crystal & symmetry & system & theory & remark & result \\
\hline
Sn solute at the fcc Ir Σ3 (111)[1$\bar{1}$0] STGB (coherent twin) & - & substituted for Ir, areal solute concentration 5.21 atoms/nm² & LAK + Landauer transport & the same calculation in r2SCAN missed its lab check on pure metals' clean boundaries; may not be converged & specific resistance added to the clean boundary's 0.476 fΩ m²; specific resistance 0.576 fΩ m²; mean electron reflection probability 51.7 %; Landauer conductance per area 0.8982 ×10¹⁵ S/m² \\
amorphous Al$_2$O$_3$ sandwiched between Mo(110) electrodes with 6.2 additional O atoms/nm² & - & Mo atom (bonded to 1 H at 1.85 Å and 10 Mo at 2.62 to 3.16 Å; bonded to the added H; 2.0 Å into the electrode from the electrode's outer plane) at interstitial H (3.3 Å into the electrode from the electrode's outer plane) in a stack & r2SCAN ΔSCF & atoms' shifts narrowly missed their lab check; one small model of the interface; the stack has a lower, rebuilt form & core-level Mo 3d5/2 binding energy (from the Fermi level, calibrated to one measured line) 228.07 eV; core-level Mo 3d binding-energy shift (relative to the mean line inside the electrode without the defect) 0.00 eV \\
surface reaction CH$_3$CNCH(CH$_2$)CH$_2$_ads → CH$_2$CH(CH$_2$)N_ads + CH$_3$C_ads on NiAl(100), Al termination & - & - & harmonic transition-state theory on optB88-vdW//rev-vdW-DF2 & the same calculation in rev-vdW-DF2 missed its lab check on barriers & log10 of the forward rate constant in s⁻¹ (200 °C) 7.5; log10 of the forward rate constant in s⁻¹ (300 °C) 8.4; log10 of the forward rate constant in s⁻¹ (400 °C) 9.0; log10 of the backward rate constant in s⁻¹ (300 °C, per site at unit coverages) 0.6 \\
amorphous In-Ga-Zn oxide (In:Ga:Zn = 5:1:3) & - & O atom (bonded to 2 In and 2 Zn; 3.37 Å from the defect) at interstitial H (charge +1; as a hydroxyl; nearest metals Ga at 2.5 Å, In at 2.6 Å, In at 2.6 Å, In at 2.9 Å and In at 3.1 Å) & LAK on r2SCAN geometries & such values missed their lab check; a learned potential made the glass & quadrupole coupling C_Q of ¹⁷O 2.33 MHz \\
the reaction Al(C2H5)2* + NiCl2* → Al(C2H5)2Cl* + NiCl* on Al-terminated Ni2Al3(10-11) & - & - & rev-vdW-DF2 & this method missed its lab check; the saddle is only one stage's, and another may be higher; DFT didn't follow the whole path & activation barrier from the separately adsorbed reactants 0.56 eV \\
borosilicate glass with four B to 15 Si (modelled as Si30B8O72) & - & one triplet O2 molecule, at one cell's lowest site, centred 3.38 Å from the nearest atom of the undisturbed glass, closest contact O to O 3.15 Å, at rest & r2SCAN+rVV10 & the glass is a bond-switching model; the search can miss sites where the gas takes an electron or reacts & harmonic wavenumber of the guest with the glass held still (highest mode) 1630 cm-1; harmonic wavenumber of the guest with the glass held still (2nd highest mode) 60 cm-1; harmonic wavenumber of the guest with the glass held still (3rd highest mode) 50 cm-1; harmonic wavenumber of the guest with the glass held still (4th highest mode) 40 cm-1; harmonic wavenumber of the guest with the glass held still (5th highest mode) 30 cm-1 \\
IrSi & Pnma, No. 62 & MnP-type phase, lattice parameters b < a < c, shear deformation in the (101)[010] system with relaxation of the other stresses & r²SCAN & - & strain normal to the plane (at 1.4% shear strain) 0.0 %; strain normal to the plane (at 3.5% shear strain) 0.1 %; strain normal to the plane (at 7% shear strain) 0.5 %; strain normal to the plane (at 10.5% shear strain) 1.2 %; strain normal to the plane (at 14% shear strain) 1.9 % \\
individual Al adatom at the Re(0001) B-step with triangular microfacets & - & - & r2SCAN+rVV10 & - & distance to the nearest Re atom (at the step's foot) 2.61 Å; magnitude of its Hirshfeld spin moment (at the step's foot) 0.00 μB \\
Si$_2$N$_2$O & Cmc2$_1$, No. 36 & nearest-neighbor Al$_{Si}$–B$_{Si}$ pair, charge -1, spin 1/2, about C1 symmetry, nucleus: O with 1 B at 1.46 Å and 1 Si at 1.61 Å, 2.42 Å from the atom with the most spin & HSE & - & net p spin on the atom (in its PAW sphere) 0.032 electrons \\
1L CuBiP$_2$Se$_6$ (CuInP$_2$S$_6$ prototype) & - & up-polarized, optimized from a polar initial structure & r²SCAN & the same calculation in r2SCAN+rVV10 missed its lab check & height of the mobile cation above the layer's middle 1.329 Å \\
CdMg$_3$Te$_4$ & P$\bar{4}$3m, No. 215 & W$_{Mg}$ center, chemically ordered alloy & r2SCAN+rVV10 with HSE06 band edges & such peaks were too low in GaN & emission peak if radiative (electron capture at charge +2) 1.39 eV \\
monoclinic ZrO$_2$ & P2$_1$/c, No. 14 & nearest-neighbor Cl$_{O}$–v$_{O}$ pair, charge +2, spin 1/2, on the O site with 3 Zr at a mean 2.09 Å and the O site with 3 Zr at a mean 2.09 Å, about C1 symmetry, nucleus: Zr with 6 O at 2.03 to 2.29 Å and 1 Cl at 2.55 Å, 6.07 Å from the atom with the most spin & r2SCAN on HSE06 geometries & hardly checked against measurements for such a metal; the orbital term is left out, and may be large; the isotropic part lacks core polarization; in a test radical the isotropic part was over 25% off the all-electron value & axial ⁹¹Zr hyperfine coupling b (A∥ = a + 2b) -1.63 MHz \\
α-cristobalite SiO$_2$(101) surface with 4.9 single silanol groups per nm² & - & band of the Si-O stretch of O bonded to Mo and Si (mixed with the symmetric Mo-O stretch of O bonded to Mo; Mo-O stretch of O bonded to Mo and Si; one mode per cell) at the reacting site after the step O-SiMe3* + MoO2Cl2 → O-MoO2Cl* + SiMe3Cl (earlier: SiMe3(NMe2) binds at O-H and loses NMe2 as HNMe2), 1.6 nm² surface cell & rev-vdW-DF2 & not checked against measurements; the product may have lower forms & infrared intensity (per cell, field normal to the surface) 300 km/mol \\
c-Si & - & B$_{i}$ center, BTE-RTA, T = 300 K, q = -1, n$_{def}$ = 1e20 cm⁻³, carrier-phonon scattering not included & r2SCAN + T-matrix and Boltzmann transport & this method missed its lab check on dopants that give free carriers; rough, as its electronic state depends on the k-points & phonon frequency (below which 50% of the heat is carried) 1.5 THz; phonon mean free path (below which 50% of the heat is carried) 1700 nm \\
reaction Pt(CH3)(Cp)* → Pt(CH3)* + (Cp)* on Pt(111) & - & - & RPBE//rev-vdW-DF2 & an adsorbate's ring lies on the surface, and has nearly left its metal; the saddle has no imaginary mode on a rigid slab & activation barrier from the adsorbed reactant 0.33 eV \\
reaction [CH3][N]1[SiH]2[N]([CH3])[C]12[CH3]* → cyclo[C(CH3)(NCH3)N(CH3)SiH]* on Ni(111) & - & - & harmonic transition-state theory on optB88-vdW//rev-vdW-DF2 & the same calculation in rev-vdW-DF2 missed its lab check on barriers; it probably has a faster way to split; only an estimate, as no saddle converged & log10 of the forward rate constant in s⁻¹ (200 °C) -0.2; log10 of the forward rate constant in s⁻¹ (300 °C) 1.7; log10 of the forward rate constant in s⁻¹ (400 °C) 3.1; log10 of the backward rate constant in s⁻¹ (300 °C) 13.1; log10 of the reaction probability per collision from the gas (300 °C) 0.0 \\
α-Al$_2$O$_3$ & - & Hf$_{Al}$ center, neutral charge state with 1 unpaired electron & PBEsol (partly with r2SCAN force constants) + T-matrix & not checked against measurements; leaves out scattering by the defect's spin or reorientation; the force constants are rough; sensitive to a small gap between the defect's levels & lowest resonant phonon-scattering frequency (sharp or broad, from the scattering phase shifts) 3.1 THz \\
V-doped SnO$_2$ (P42/mnm, 4.17% of Sn sites substituted, 1.1×10²¹ cm⁻³) & - & neutral dopants on a regular lattice, r2SCAN cell of the dopant-free crystal, SOC off & TASK on r2SCAN geometries & not checked against measurements & mean energy of the second-lowest minority-spin V d level in the conduction band (above the valence band edge) 4.18 eV; bottom of the second-lowest minority-spin V d level in the conduction band (above the valence band edge) 3.99 eV; top of the second-lowest minority-spin V d level in the conduction band (above the valence band edge) 4.36 eV; filling of the second-lowest minority-spin V d level in the conduction band 0.0 %; share on V of the second-lowest minority-spin V d level in the conduction band 72 % \\
4H-SiC & - & nearest-neighbor Si$_{C}$–Si$_{C}$ pair, 4H polytype, charge +1, spin 1/2, on the hexagonal site of C and the hexagonal site of C, about Cs symmetry, nucleus: Si with 2 C at 1.81 Å and 2 Si at 2.17 Å, 2.17 Å from the atom with the most spin & PBEsol on HSE06 geometries & - & net spin on the atom (in its Voronoi cell) 0.118 electrons \\
zinc-blende GaAs & F-43m & O on As's site next to Si on As's site, charge -1, spin 1/2, about C1 symmetry, nucleus: As with 4 Ga at 2.44 to 2.46 Å, 2.46 Å from the atom with the most spin & DD-PBE0 on HSE06 geometries & this charge is never the stable one; the isotropic part lacks core polarization & isotropic ⁷⁵As hyperfine coupling a 82.5 MHz; axial ⁷⁵As hyperfine coupling b (A∥ = a + 2b) 14.6 MHz \\
hydroxylated wurtzite ZnO(0001), with 5.6 bridging OH per nm² & - & etch step *Zn + *OH + HCl(g) + H2O(g) → *Zn-Cl + H2O(g) + H2O(g) (HCl turning OH into H2O, with H2O as the proton's relay), 1.08 nm² cell & r2SCAN+rVV10 & the polar slab has an unscreened field & highest occupied level of the slab (before the step, relative to vacuum) -4.23 eV; lowest unoccupied level of the slab (before the step, relative to vacuum) -2.70 eV \\
niobium-doped cubic SrTiO$_3$ (space group Pm-3m), 3.7% Ti-site substitution, 6.2×10²⁰ cm⁻³ & - & neutral dopants on a regular lattice, r2SCAN cell of the dopant-free crystal, SOC off & r²SCAN & not checked against measurements; forms that distort the whole host were lower & dopant scattering potential for electrons (rms matrix element times cell volume, between states 0.54 Å⁻¹ apart and 0.04 eV from the band edge) 28 eV Å³ \\
bare Ge(100), with buckled dimers (p(2×2)) & - & C atom (bonded to 3 H and C; one of 4 alike) of intact adsorbed Si(OEt)4, coverage 0.78 per nm² & HSE06 ΔSCF on r2SCAN+rVV10 geometries & not checked against measurements & core-level C 1s binding-energy shift (relative to C bonded to 3 H and C in gaseous Si(OEt)4) -0.51 eV \\
O vacancy with added F near the interface of orthorhombic Hf$_{0.5}$Zr$_{0.5}$O$_2$(100) on amorphous SiO$_2$ & - & in orthorhombic Hf$_{0.5}$Zr$_{0.5}$O$_2$, 0.3 Å from interface 2 & r²SCAN & one site in one model; the defect moves or rebonds away from this site; includes a wider rearrangement of the stack; not checked against measurements & binding energy (positive if bound) relative to a free F atom (charge +1 before and after) 6.33 eV; binding energy (positive if bound) relative to a free F atom (Fermi level at the VBM of orthorhombic Hf0.5Zr0.5O2) 2.67 eV; binding energy (positive if bound) relative to a free F atom (Fermi level at mid-gap of orthorhombic Hf0.5Zr0.5O2) 4.89 eV; binding energy (positive if bound) relative to a free F atom (Fermi level at the CBM of orthorhombic Hf0.5Zr0.5O2) 4.30 eV \\